Simulation summary

| formula | space group | case | theory | result |
|---|---|---|---|---|
| ordered WVSe1.5Te2.5 | #156 | - | rev-vdW-DF2 | N(E) within ~0.4 eV of EF 0.367 states/eV per atom; near-EF spin polarization -19.10 %; maximum atom-resolved spin moment 0.815 Bohr magnetons |
| V9Nb4 | R-3m | - | DFT (r2SCAN) | N(E) within ~0.4 eV of EF 1.128 states/eV per atom |
| Ba4Au2O | P21/m | - | vdW-DF-C09 | N(E) within ~0.4 eV of EF 0.576 states/eV per atom |
| ZrCo6Ge4Si2 | P-6m2 | - | SCAN | N(E) within ~0.4 eV of EF 0.531 states/eV per atom |
| HfZr2Pd4Ge2Si2 | #71 | - | DFT (PBEsol) | N(E) within ~0.4 eV of EF 0.359 states/eV per atom; Hill shear modulus 84.01 GPa; VRH-averaged elastic modulus E 217.1 GPa; Voigt-Reuss-Hill Poisson ratio ν_VRH 0.292; isotropic aggregate VP 5.563 km s⁻¹; shear sound speed (polycrystalline) 3.016 km s⁻¹ |
| RuIrNi4Al2C | P4/mmm | +3.6% uniaxial strain along [110], other dimensions held | DFT (PBEsol) | N(E) within ~0.4 eV of EF 0.662 states/eV per atom; total energy per atom referenced to zero strain 13.87 meV per atom; uniaxial tensile stress (negative in compression) 10.22 GPa |
| Sc3Sb2Te | #12 | atomic ordering with C2/m symmetry | DFT (r2SCAN) | N(E) within ~0.4 eV of EF 0.444 states/eV per atom; configurational energy (Immm ordering taken as zero) -0.089 meV per atom |
| InSb | #63 | +3% [010]/[100] shear strain | DFT (PBEsol) | N(E) within ~0.4 eV of EF 0.385 states/eV per atom; shear stress component 0.860 GPa |